DFT results

Mg2Si3O8 [C2/m] by r²SCAN -> energy of formation -2.93 eV per atom
orthorhombic SbB₃O₆ [P2₁2₁2₁, no. 19] by r2SCAN+rVV10 -> density 3.34 g/cm³, energy above competing phases 70 meV/atom, cohesive energy 6.13 eV/atom
Co16Ir3 [P-3m1] by r²SCAN (remark: the magnetic order is undecided) -> largest atomic moment 2.01 μB, magnetisation 1.61 T, size of the spin polarisation at Fermi level 46 %, lead of parallel spins over the best other order 0.0 meV per magnetic atom
Ti9Nb3Sn3C8As3 [Pm] by PBEsol -> volume 13.8 Å³ per atom
tetragonal Hg₂CdBe₃Te₆ [I4̄2d, no. 122] by r2SCAN+rVV10 -> net moment 0.00 μB per atom
K3Sc3Po2Se4 [C2/m] by HSE06 -> calculated least direct gap 2.42 eV, calculated band gap with spin-orbit coupling 1.37 eV
triclinic Hf₇SnO₁₆ [P1, no. 1] by r²SCAN -> bulk modulus 203 GPa
orthorhombic K₂CuBi (110) [Cmcm, no. 63] by r²SCAN -> surface energy 0.28 J/m²